{"formula": "amorphous InGaZnO4 of low density (5.24 g/cm³)", "case": "Ga atom (bonded to 4 O; 2.71 Å from the defect) at interstitial H (charge -1; as a hydroxyl; nearest metals Ga at 2.5 Å, Ga at 2.7 Å, In at 2.7 Å, Ga at 3.3 Å and Zn at 3.3 Å)", "xc": "HSE06 on r²SCAN geometries", "remark": "such values missed their lab check; a learned potential made the glass; metals trap two of the electrons, and in HSE06 such forms are almost never as stable as charge +1; includes a lasting rearrangement of the glass", "nuclear quadrupole coupling constant C_Q of ⁷¹Ga [MHz]": 7.2}